| crystal | symmetry | theory | remark | formation energy per atom [eV per atom] |
|---|---|---|---|---|
| triclinic Fe2Sn13 | P-1, no. 2 | N12 | doubtful: it includes the strain energy of another functional's geometry | -0.05 |